First-principles data

HSE06 predicts that TiNbNi2Zn2 (space group P-3m1) has a density of electronic states g(E) within roughly 0.2 eV on either side of the Fermi level of 0.359 states/eV per atom.
LDA gives BaPdGe3 (space group I4mm) (-3% axial strain along [110] at fixed cross-section) a density of electronic states g(E) within roughly 0.2 eV on either side of the Fermi level of 0.350 states/eV per atom, an E_strained − E_unstrained of 8.688 meV atom⁻¹ and an applied uniaxial stress (σ > 0 for tension) of -4.585 GPa.
LDA gives ScPt3Al2 (space group P4/mmm) (in the ScIr3Al2 lattice) a density of electronic states g(E) within roughly 0.2 eV on either side of the Fermi level of 0.407 states/eV per atom.
OFR2 predicts that YCoAl5 (space group P4/mmm) (+3% axial strain along [100] at fixed cross-section) has a density of electronic states g(E) within roughly 0.2 eV on either side of the Fermi level of 0.280 states/eV per atom, an E_strained − E_unstrained of 8.823 meV atom⁻¹ and an applied uniaxial stress (σ > 0 for tension) of 5.884 GPa.
PBEsol gives AgCuPS4 (space group I-4) ((001) plane strained biaxially by -4.5%) a density of electronic states g(E) within roughly 0.2 eV on either side of the Fermi level of 0.914 states/eV per atom, an E_strained − E_unstrained of 6.950 meV atom⁻¹ and an avg. in-plane stress (+ = tension) of -0.619 GPa.
HSE06 predicts that TiMoAlN (space group P-6m2) has a density of electronic states g(E) within roughly 0.2 eV on either side of the Fermi level of 0.389 states/eV per atom.
MS1 gives AlB2-type zirconium boride ((10-10) plane strained biaxially by -1%) a density of electronic states g(E) within roughly 0.2 eV on either side of the Fermi level of 0.100 states/eV per atom, an E_strained − E_unstrained of 4.127 meV atom⁻¹ and an avg. in-plane stress (+ = tension) of -6.294 GPa.
LDA gives Ni4TeS3 (space group Pm) a density of electronic states g(E) within roughly 0.2 eV on either side of the Fermi level of 0.724 states/eV per atom.
PBEsol+SOC predicts that EuIrGe2 (space group R-3m) has a density of electronic states g(E) within roughly 0.2 eV on either side of the Fermi level of 1.263 states/eV per atom, a largest atomic spin magnetic moment of 6.383 Bohr magnetons and a maximum absolute site-resolved orbital moment m_orb of 0.447 Bohr magnetons.
WC gives Pt5InP (space group P4/mmm) a density of electronic states g(E) within roughly 0.2 eV on either side of the Fermi level of 0.184 states/eV per atom.
r²SCAN+rVV10 predicts that PtNiCu2 (space group P4/mmm) has a density of electronic states g(E) within roughly 0.2 eV on either side of the Fermi level of 1.039 states/eV per atom, a ħω_p (directional average) of 6.181 eV, a ħω_p,ab of 6.564 eV, a bare c-axis plasma frequency ωp,c of 5.334 eV, an orientationally averaged ρλ figure of merit of 6.927 10⁻¹⁶ Ω m² and a resistivity–mean free path product in the basal plane of 6.025 10⁻¹⁶ Ω m².
HSE06 predicts that TaTiNb4Si4 (space group P4/m) ((001) plane strained biaxially by +0.5%) has a density of electronic states g(E) within roughly 0.2 eV on either side of the Fermi level of 0.403 states/eV per atom, an E_strained − E_unstrained of 1.095 meV atom⁻¹ and an avg. in-plane stress (+ = tension) of 2.084 GPa.
r2SCAN gives SrZnSi (space group P6_3/mmc) (in the BaZnSi lattice) a density of electronic states g(E) within roughly 0.2 eV on either side of the Fermi level of 0.264 states/eV per atom, a ħω_p (directional average) of 2.182 eV, a ħω_p,ab of 2.525 eV, a bare c-axis plasma frequency ωp,c of 1.240 eV, an orientationally averaged ρλ figure of merit of 48.51 10⁻¹⁶ Ω m² and a resistivity–mean free path product in the basal plane of 38.02 10⁻¹⁶ Ω m².
HSE06 gives Nb4InSiC2 (space group P-6m2) a density of electronic states g(E) within roughly 0.2 eV on either side of the Fermi level of 0.339 states/eV per atom.
TPSS predicts that Sn4MgS5 (space group R-3m) (in the Pb4MgS5 lattice) has a density of electronic states g(E) within roughly 0.2 eV on either side of the Fermi level of 0.024 states/eV per atom.
r2SCAN gives Ta2Zr3 (space group Fmmm) a density of electronic states g(E) within roughly 0.2 eV on either side of the Fermi level of 1.524 states/eV per atom.
TPSS predicts that tantalum monosulfide (TaS) (space group P6_3/mmc) has a density of electronic states g(E) within roughly 0.2 eV on either side of the Fermi level of 0.612 states/eV per atom and an average electron speed at the Fermi level of 6.116 10⁵ m/s.
r2SCAN predicts that In5N2P2As (space group R3m) (+1.6% biaxial strain in the (0001) plane) has a density of electronic states g(E) within roughly 0.2 eV on either side of the Fermi level of 0.071 states/eV per atom, an E_strained − E_unstrained of 4.993 meV atom⁻¹ and an avg. in-plane stress (+ = tension) of 2.220 GPa.
PBEsol predicts that HfNiP (space group P6_3/mmc) has a density of electronic states g(E) within roughly 0.2 eV on either side of the Fermi level of 0.530 states/eV per atom, a ħω_p (directional average) of 4.318 eV, a ħω_p,ab of 4.056 eV, a bare c-axis plasma frequency ωp,c of 4.799 eV, an orientationally averaged ρλ figure of merit of 11.76 10⁻¹⁶ Ω m² and a resistivity–mean free path product in the basal plane of 12.72 10⁻¹⁶ Ω m².
mBEEF predicts that MgTi (space group Cmme) has a density of electronic states g(E) within roughly 0.2 eV on either side of the Fermi level of 0.570 states/eV per atom and an average electron speed at the Fermi level of 3.054 10⁵ m/s.
r2SCAN predicts that TaTi3CN3 (space group P3m1) (in the TaW3CN3 lattice) has a density of electronic states g(E) within roughly 0.2 eV on either side of the Fermi level of 0.483 states/eV per atom, a spin polarisation near the Fermi level of 39.79 % and a largest atomic spin magnetic moment of 0.315 Bohr magnetons.
rSCAN predicts that TiAl2 (space group P6_222) (in the TiSi2 lattice) has a density of electronic states g(E) within roughly 0.2 eV on either side of the Fermi level of 1.167 states/eV per atom.
BLYP predicts that SrPtF (space group R-3m) (in the BaPtF lattice) has a density of electronic states g(E) within roughly 0.2 eV on either side of the Fermi level of 0.444 states/eV per atom.
optB88-vdW predicts that Ni2Co3Pd (space group P-6m2) (-1% biaxial strain in the (11-20) plane) has a density of electronic states g(E) within roughly 0.2 eV on either side of the Fermi level of 1.104 states/eV per atom, a spin polarisation near the Fermi level of -71.61 % and a largest atomic spin magnetic moment of 1.744 Bohr magnetons.